TASK predicts that N-on-O substitutional defect near the amorphous Al₂O₃/amorphous InGaZnO₄ heterointerface (z = 6.6 Å into amorphous InGaZnO₄, with z = 0 at interface 2) (remark: one site in one model; includes a wider rearrangement of the stack; an unsure charge correction; the same calculation in HSE06 missed its lab check) has an ε(+5/-1) − E_VBM, a-InGaZnO₄ of 1.06 eV.
hybrid DFT (HSE06) gives N-on-O substitutional defect near the amorphous SiO₂/amorphous InGaZnO₄ heterointerface (z = 3.0 Å into amorphous InGaZnO₄, with z = 0 at interface 1) (remark: one site in one model; a metastable level; includes a wider rearrangement of the stack; its depth differs with its charge; this method missed its lab check) an ε(+2/+1) − E_VBM, a-InGaZnO₄ of 1.24 eV.